interstitial H in amorphous In-Ga-Zn oxide (In:Ga:Zn = 2:1:3), Fermi level at the conduction band minimum, against ½H2
functional: DD-PBE0
remark: a learned potential made the glass; the activation energy is too high, to judge by measurements
SD over samples of E_f,min + Em,LR, q = +1: 0.11 eV

H interstitial in amorphous In-Ga-Zn-O (In:Ga:Zn = 3:1:1), EF = E_CBM, μ = ½E(H2)
functional: DD-PBE0
remark: a learned potential made the glass; the activation energy is too high, to judge by measurements
SD over samples of E_f,min + Em,LR, q = +1: 0.13 eV

interstitial H in amorphous In-Zn oxide (In:Zn = 1:3), Fermi level at the conduction band minimum, against ½H2
functional: HISS
remark: a learned potential made the glass; the activation energy is too high, to judge by measurements
SD over samples of E_f,min + Em,LR, q = +1: 0.14 eV

H_i in a-Ga-Zn-O (Ga:Zn = 1:5), EF = E_CBM, μ = ½E(H2)
functional: DFT-HSE06
remark: a learned potential made the glass; the activation energy is too high, to judge by measurements
SD over samples of E_f,min + Em,LR, q = +1: 0.08 eV

oxygen vacancy in amorphous indium–gallium–zinc oxide (In:Ga:Zn atomic ratio 5:1:6), EF = E_CBM, μ = ½E(O2)
functional: DD-PBE0
remark: a learned potential made the glass; not checked against measurements
SD over samples of E_f,min + Em,LR, q = +2: 0.31 eV

interstitial H in amorphous InGaZnO4 of low density (5.53 g/cm³), Fermi level at the conduction band minimum, against ½H2
functional: HSE06 (relaxed in HSE06)
remark: a learned potential made the glass; the activation energy is too high, to judge by measurements
SD over samples of E_f,min + Em,LR, q = +1: 0.10 eV

missing oxygen atom in amorphous In-Zn oxide with an In-to-Zn atomic ratio of 1:5, EF = E_CBM, μ = ½E(O2)
functional: DD-PBE0
remark: a learned potential made the glass; not checked against measurements
SD over samples of E_f,min + Em,LR, q = +2: 0.23 eV

interstitial H in amorphous In-Ga oxide (In:Ga = 2:1), Fermi level at the conduction band minimum, against ½H2
functional: DD-PBE0
remark: a learned potential made the glass; the activation energy is too high, to judge by measurements
SD over samples of E_f,min + Em,LR, q = +1: 0.08 eV

an O vacancy in amorphous In-Ga-Zn oxide (In:Ga:Zn = 2:1:1), Fermi level at the conduction band minimum, against ½O2
functional: HISS
remark: a learned potential made the glass; not checked against measurements
SD over samples of E_f,min + Em,LR, q = +2: 0.30 eV

missing oxygen atom in amorphous In-Ga oxide with an In-to-Ga atomic ratio of 1:1, EF = E_CBM, μ = ½E(O2)
functional: DFT-r2SCAN
remark: a learned potential made the glass; not checked against measurements
SD over samples of E_f,min + Em,LR, q = +2: 0.20 eV